According to DFT (r2SCAN), CoGeO₄ (I4₁md) has a ρ of 6.05 g/cm3, a cohesive energy of 4.76 eV/atom and a N(EF) of 0.023 per eV per atom. According to DFT (r2SCAN), W₂Ti₃NaN₆ (R-3m) has a net spin moment of 0.00 μ_B/atom. According to DFT (r2SCAN), VTi₂HfO₆ (R3) has an atomic volume of 11.0 Å3/atom. According to DFT (r2SCAN), the AlTm₃O₆(21-34) surface (R-3) has a surface energy of 1.49 J/m2.